{"compound": "CsTlSc2S4", "space_group": "P-6m2, no. 187", "method": "HSE06", "calculated band gap [eV]": 2.1}
{"compound": "SrCl6F2", "space_group": "P-1, no. 2", "method": "r²SCAN+rVV10 shifted to the HSE06 gap", "refractive index at long wavelengths": 1.83, "electronic permittivity": 3.35, "refractive index at 589 nm": 1.93, "birefringence at long wavelengths": 0.447, "birefringence at 589 nm": 0.619, "Abbe number": 7.6}
{"compound": "K2BiF5", "space_group": "Pnma, no. 62", "method": "r²SCAN", "hole mass (along b) [m_e]": 3.2, "hole mass (along c) [m_e]": 20, "hole mass (along a) [m_e]": 24}
{"compound": "TiCoNiZn", "space_group": "F-43m, no. 216", "method": "r²SCAN", "energy of formation [eV per atom]": -0.4}
{"compound": "BaTa6O16", "space_group": "Amm2, no. 38", "method": "r²SCAN", "density [g/cm³]": 8.14}
{"compound": "BaYAu2Ge2", "space_group": "P-3m1, no. 164", "method": "r²SCAN", "electrons per atom (filled shells, Ba 5p)": 6.0, "band centre from the Fermi level (filled shells, Ba 5p) [eV]": -13.63, "electrons per atom (filled shells, Y 4d)": 2.1, "band centre from the Fermi level (filled shells, Y 4d) [eV]": -2.98, "electrons per atom (filled shells, Au 5d)": 9.6, "band centre from the Fermi level (filled shells, Au 5d) [eV]": -4.94}
{"compound": "LaNiRhSbP", "space_group": "P4/nmm, no. 129", "method": "r²SCAN", "states at the Fermi level per eV per atom of its element (P 3p)": 0.18}
{"compound": "BaNi3As2", "space_group": "C2/m, no. 12", "method": "r²SCAN", "elastic constant (C44) [GPa]": 43.8, "elastic constant (C55) [GPa]": 44.8, "elastic constant (C66) [GPa]": 10.9, "elastic constant (C15) [GPa]": -11.5, "elastic constant (C25) [GPa]": 8.8, "elastic constant (C35) [GPa]": 13.2}
{"compound": "Sr3Rh4Sb4", "space_group": "Immm, no. 71", "method": "r²SCAN", "remark": "metallic, and in good metals electrons carry most of the heat", "bulk over shear modulus": 2.88, "longitudinal sound speed [km/s]": 3.99, "transverse sound speed [km/s]": 1.94, "mean sound speed [km/s]": 2.18, "Debye temperature [K]": 224, "minimum lattice thermal conductivity [W/(m K)]": 0.52}
{"compound": "Mo2Te3S", "space_group": "P3m1, no. 156", "method": "r²SCAN+rVV10", "mean Bader charge (Mo) [e]": 0.83, "mean Bader charge (Te) [e]": -0.30, "mean Bader charge (S) [e]": -0.76}
{"compound": "Na(O2)4", "space_group": "R-3m", "method": "r²SCAN", "remark": "metallic, and in good metals electrons carry most of the heat", "bulk over shear modulus": 1.88, "longitudinal sound speed [km/s]": 3.55, "transverse sound speed [km/s]": 1.98, "mean sound speed [km/s]": 2.20, "Debye temperature [K]": 266, "minimum lattice thermal conductivity [W/(m K)]": 0.69}
{"compound": "V6CoAs", "space_group": "Pm-3", "method": "r²SCAN", "elastic constant (C11) [GPa]": 356, "elastic constant (C12) [GPa]": 128, "elastic constant (C44) [GPa]": 86.2}
{"compound": "BaMgP", "space_group": "P4/nmm, no. 129", "method": "r²SCAN+rVV10", "quadrupole coupling size (Mg) [MHz]": 1.17, "highest NQR line (Mg) [MHz]": 0.351, "field gradient Vzz (P) [×10²¹ V/m²]": 0.58, "field gradient's asymmetry (P)": 0.00}
{"compound": "RbSrAsS4", "space_group": "P21/m, no. 11", "method": "r²SCAN+rVV10", "volume [Å³ per atom]": 28}
{"compound": "La2Hf2O5Te2", "space_group": "I4/mmm, no. 139", "method": "r²SCAN+rVV10", "electrons per atom (filled shells, O 2p)": 4.9, "band centre from the valence band top (filled shells, O 2p) [eV]": -4.83, "electrons per atom (filled shells, Te 5s)": 1.7, "band centre from the valence band top (filled shells, Te 5s) [eV]": -10.18, "electrons per atom (filled shells, Te 5p)": 4.4, "band centre from the valence band top (filled shells, Te 5p) [eV]": -1.72}
{"compound": "Ca3Pt4Zn4", "space_group": "Immm, no. 71", "method": "r²SCAN", "interband ε2 (3 eV)": 12, "interband ε2 (5 eV)": 4.6}